First-principles data

Within PBE0@PBE, a two-dimensional structure of ordered In0.5Ga0.5S (remark: doubtful) is found to have an electron affinity of 3.62 eV. Within GLLB-SC, NaBaZrBiO6 (space group F-43m) (+1% biaxial strain in the (001) plane) is found to have a computed smallest direct gap of 3.151 eV.